According to PET-OMat-S (machine-learned potential), Ga$_2$AlSbAs$_2$ [I-4m2] (remark: without LO-TO splitting) has a highest-frequency Γ mode without LO–TO splitting of 346 1/cm.